First-principles data

When surface decomposition of HCO* to CH* + O* on the Si termination of Mo3Si(110) is calculated with optB88-vdW//rev-vdW-DF2 (remark: the same calculation in rev-vdW-DF2 missed its lab check), the intrinsic activation energy of the surface step, from the adsorbed reactant is 0.40 eV.
We ran optB88-vdW//rev-vdW-DF2 on the reaction RuH(PF2)(PF3)2* → RuH(PF3)2* + PF2* on Ru(0001) (remark: the same calculation in rev-vdW-DF2 missed its lab check; the saddle has no imaginary mode on a rigid slab; an earlier saddle may be higher) and found that its intrinsic activation energy of the surface step, from the adsorbed reactant is 0.74 eV.
We ran r2SCAN+rVV10//rev-vdW-DF2 on the bond-breaking step NH3* → NH2* + hydrogen adatom on molybdenum (110) with a preadsorbed CO density of 7.1 nm⁻² (in-plane cell area 1.12 nm²) (remark: the same calculation in rev-vdW-DF2 missed its lab check on clean surfaces' barriers; the layer rearranges into a higher form than its reference, and a lower one may exist) and found that its intrinsic activation energy of the surface step, from the adsorbed reactant is 1.07 eV, its reverse reaction barrier with respect to separately adsorbed products is 1.46 eV and its ΔΔE_TS (covered − clean, each vs. gas phase) is -0.11 eV.
We ran r2SCAN+rVV10//rev-vdW-DF2 on the reaction Ta(N(CH3)2)* → Ta(CH3NCH2)* + H* on Al-terminated Al3Ta(110) (remark: the same calculation in rev-vdW-DF2 missed its lab check; the barrier may be too low, as DFT didn't follow the whole path) and found that its intrinsic activation energy of the surface step, from the adsorbed reactant is 0.52 eV.
When the reaction Al(N(CH3)2)2Br* → Al(N(CH3)2)2* + Br* on Al-terminated Al3Ti(110) is calculated with r2SCAN+rVV10//rev-vdW-DF2 (remark: the same calculation in rev-vdW-DF2 missed its lab check), the intrinsic activation energy of the surface step, from the adsorbed reactant is 0.38 eV and the transition-state level on the energy profile, with the gas-phase reactant as zero is -2.65 eV.
When the dissociation of adsorbed SiIN(CH3)2 into adsorbed N(CH3)2 and SiI on the Si-terminated (112) surface of tetragonal MoSi2 is calculated with rev-vdW-DF2 (remark: this method missed its lab check), the intrinsic activation energy of the surface step, from the adsorbed reactant is 0.14 eV.
When SiCl3F* ⟶ SiCl2F* + Cl* at the Si-terminated (011) facet of IrSi (lattice constants b < a < c) is calculated with RPBE//rev-vdW-DF2 (remark: the reactant is unbound in this method, so this means little), the intrinsic activation energy of the surface step, from the adsorbed reactant is 1.09 eV.
When surface decomposition of WOF* to WO* + F* on the Si termination of tetragonal-phase WSi2(112) is calculated with rev-vdW-DF2 (remark: this method missed its lab check), the intrinsic activation energy of the surface step, from the adsorbed reactant is 0.89 eV.
When dissociation of adsorbed SiClI3 into adsorbed SiI3 and an adsorbed Cl atom on Si-terminated MnP-type RhSi(011) (axes b < a < c) is calculated with r2SCAN+rVV10//rev-vdW-DF2 (remark: the same calculation in rev-vdW-DF2 missed its lab check; the path may rise further; only an estimate, as no saddle converged; a reactant or product has no intact minimum), the intrinsic activation energy of the surface step, from the adsorbed reactant is 0.16 eV and the transition-state level on the energy profile, with the gas-phase reactant as zero is -0.81 eV.
When the reaction CH3C(CH3)OH* → CH3C(CH2)OH* + H* on Co(0001) is calculated with optB88-vdW//rev-vdW-DF2 (remark: the same calculation in rev-vdW-DF2 missed its lab check), the intrinsic activation energy of the surface step, from the adsorbed reactant is 0.53 eV.
When bond scission in CHNH2* to give NH2* and CH* on a β-Mo2N(001) slab terminated by Mo and N atoms is calculated with rev-vdW-DF2 (remark: this method missed its lab check), the intrinsic activation energy of the surface step, from the adsorbed reactant is 0.49 eV.
When the surface dissociation step CO(ad) → C(ad) + O(ad) on CoSi(100), Co/Si termination is calculated with optB88-vdW//rev-vdW-DF2 (remark: the same calculation in rev-vdW-DF2 missed its lab check), the intrinsic activation energy of the surface step, from the adsorbed reactant is 2.79 eV and the transition-state level on the energy profile, with the gas-phase reactant as zero is 0.74 eV.
When O2(a) → 2 O(a) over Ir(111) is calculated with rev-vdW-DF2 (remark: this method missed its lab check), the intrinsic activation energy of the surface step, from the adsorbed reactant is 0.13 eV and the transition-state level on the energy profile, with the gas-phase reactant as zero is -1.46 eV.
When decomposition of surface-bound SiF3I to SiF2I* and F* on Ru/Si-terminated CsCl-type RuSi (110) is calculated with r2SCAN+rVV10//rev-vdW-DF2 (remark: the same calculation in rev-vdW-DF2 missed its lab check; only an estimate, as no saddle converged), the intrinsic activation energy of the surface step, from the adsorbed reactant is 1.09 eV and the transition-state level on the energy profile, with the gas-phase reactant as zero is 0.48 eV.
We ran RPBE//rev-vdW-DF2 on the reaction AlH3(N(CH3)3)* → AlH2(N(CH3)3)* + H* on Al/Ni-terminated NiAl(110) precovered with 6.4 Cl per nm² (in-plane cell area 0.94 nm²) (remark: the layer rearranges into a higher form than its reference, and a lower one may exist; the search may have missed a lower arrangement of the layer) and found that its intrinsic activation energy of the surface step, from the adsorbed reactant is 0.31 eV, its transition-state level on the energy profile, with the gas-phase reactant as zero is -1.15 eV and its ΔΔE_TS (covered − clean, each vs. gas phase) is -0.20 eV.
When the reaction CH3OH* → CH3* + OH* on Rh(111) precovered with 1.9 acac per nm² (1.57 nm² cell, acac: acetylacetonate) is calculated with RPBE//rev-vdW-DF2, the intrinsic activation energy of the surface step, from the adsorbed reactant is 2.02 eV, the reverse reaction barrier with respect to separately adsorbed products is 1.83 eV and the transition-state level on the energy profile, with the gas-phase reactant as zero is 1.98 eV.
When the reaction Ti(C6H6)* → Ti(cyclo[CCHCHCHCHCH])* + H* on Si-terminated C54-TiSi2(111) is calculated with RPBE//rev-vdW-DF2 (remark: the barrier may be too low, as DFT didn't follow the whole path), the intrinsic activation energy of the surface step, from the adsorbed reactant is 2.08 eV.
We ran r2SCAN+rVV10//rev-vdW-DF2 on the reaction Sc(acac)2* → Sc(acac)* + acac* on Al/Sc-terminated Al3Sc(111) (acac: acetylacetonate) (remark: the same calculation in rev-vdW-DF2 missed its lab check; an earlier saddle may be higher) and found that its intrinsic activation energy of the surface step, from the adsorbed reactant is 0.83 eV.
When the dissociation of adsorbed NH2 into adsorbed NH and H on the Al/Ir-terminated IrAl(110) surface is calculated with RPBE//rev-vdW-DF2, the intrinsic activation energy of the surface step, from the adsorbed reactant is 1.10 eV.
We ran r2SCAN+rVV10//rev-vdW-DF2 on the elementary step cyclo[C(CH2CH3)CH2CH2CH2CH]_ads → cyclo[C(CH2CH3)CH2CH2CHCH]_ads + H_ads at the Si-terminated CoSi2(111) surface (remark: the same calculation in rev-vdW-DF2 missed its lab check) and found that its intrinsic activation energy of the surface step, from the adsorbed reactant is 0.78 eV and its transition-state level on the energy profile, with the gas-phase reactant as zero is 0.03 eV.
We ran rev-vdW-DF2 on the dissociation of adsorbed SiClF into adsorbed SiCl and F on the Si/Ti-terminated Ti5Si3(0001) surface (remark: this method missed its lab check; the program warned about an electronic state; the barrier may be too low, as DFT didn't follow the whole path) and found that its intrinsic activation energy of the surface step, from the adsorbed reactant is 0.35 eV.
We ran rev-vdW-DF2 on the reaction cyclo[CH(SiI2)CHCHCHCH]* → (Cp)* + SiI2* on Si-terminated TaSi2(10-12) (remark: this method missed its lab check) and found that its intrinsic activation energy of the surface step, from the adsorbed reactant is 1.13 eV.
We ran optB88-vdW//rev-vdW-DF2 on the reaction SiH3SiH* → SiH3* + SiH* on Ni/Si-terminated NiSi(111) (remark: the same calculation in rev-vdW-DF2 missed its lab check; the surface itself rearranges) and found that its intrinsic activation energy of the surface step, from the adsorbed reactant is 0.38 eV.
When the reaction Ru(CH3C(O)CC(CH3)O)(acac)2* → Ru(acac)2* + CH3C(O)CC(CH3)O* on Al-terminated RuAl(100) (acac: acetylacetonate) is calculated with r2SCAN+rVV10//rev-vdW-DF2 (remark: the same calculation in rev-vdW-DF2 missed its lab check; close to its periodic image, so may depend on the cell's size), the intrinsic activation energy of the surface step, from the adsorbed reactant is 0.95 eV.